Compound & Space group & Theory & g(E_F) [per eV per atom] \\
\hline
hexagonal ScZn2 intermetallic & P-62m & r2SCAN & 0.40 \\
tetragonal Pd5CuAu4 intermetallic & P4/mmm & r2SCAN & 0.49 \\
Zr9Mo4Ru & P63/mmc & r2SCAN & 0.78 \\
Y6RhIn2 & P-62m & r2SCAN & 0.85 \\
monoclinic Ba2Ir3Al9 intermetallic & C2/c & r2SCAN & 0.34 \\
orthorhombic Ca2CuSn6 intermetallic & Amm2 & r2SCAN & 0.34 \\
hexagonal zirconium cobalt germanide (Zr6CoGe2) & P-62m & r2SCAN & 1.13 \\
cubic ScFe4Ru intermetallic & F-43m & r2SCAN & 0.22 \\
Y2RuIrGa4 & Amm2 & r2SCAN & 0.70 \\
monoclinic MoNi intermetallic & P21/m & r2SCAN & 0.89 \\
tetragonal Ti2TaZn intermetallic & P4/mmm & r2SCAN & 0.71 \\
LaY2MgN & P4/mmm & r2SCAN & 0.74 \\
tetragonal V3CrPt12 intermetallic & P4/mmm & r2SCAN & 0.96 \\
monoclinic Cu7Ag intermetallic & C2/m & r2SCAN & 0.29 \\
tetragonal holmium chromium silicide (HoCr2Si2) & I4/mmm & r2SCAN & 0.42 \\
tetragonal Hf2Pt2In intermetallic & P4/mbm & r2SCAN & 0.40 \\
monoclinic rhodium boride (Rh5B2) & C2/c & r2SCAN & 0.98 \\
monoclinic Pt6Cu5In intermetallic & P2/m & r2SCAN & 0.41 \\
cubic copper tin sulfide (CuSn4S8) & F-43m & r2SCAN & 0.23 \\
tetragonal lanthanum titanium platinum silicide (La2TiPt3Si4) & P-4m2 & r2SCAN & 0.37 \\
orthorhombic Ti3Ni2Cu intermetallic & Cmmm & r2SCAN & 1.03 \\
orthorhombic lanthanum cerium vanadium nitride (LaCeVN4) & Cmcm & r2SCAN & 0.079 \\
Ta5Zn & P4/mmm & r2SCAN & 0.88 \\
orthorhombic Au4InBi intermetallic & Cmcm & r2SCAN & 0.30 \\
orthorhombic V4Mn3Fe intermetallic & Pmmm & r2SCAN & 0.58 \\
monoclinic magnesium rhodium germanide (MgRh2Ge2) & P21/m & r2SCAN & 0.45 \\
hexagonal yttrium iron cobalt boride (YFe3CoB) & P6/mmm & r2SCAN & 0.42 \\
orthorhombic BaRu3Sn6 intermetallic & Cmcm & r2SCAN & 0.41 \\
tetragonal magnesium aluminum vanadium oxide (Mg30AlVO32) & P4/mmm & r²SCAN+U & 0.026 \\
tetragonal Sc4AuAl3 intermetallic & P4/mmm & r2SCAN & 0.56 \\
orthorhombic In3Au2PtScY2 & Amm2 & r2SCAN & 0.44 \\
hexagonal Sc2CrGa3 intermetallic & P63/mmc & r2SCAN & 0.24 \\